MgBa₂AsP (Cmc2₁)
functional: r2SCAN+rVV10
rms vibrational amplitude of barium along a single axis at T = 0 K: 0.041 Å
rms vibrational amplitude of magnesium along a single axis at T = 0 K: 0.060 Å
rms vibrational amplitude of arsenic along a single axis at T = 0 K: 0.044 Å
rms vibrational amplitude of phosphorus along a single axis at T = 0 K: 0.055 Å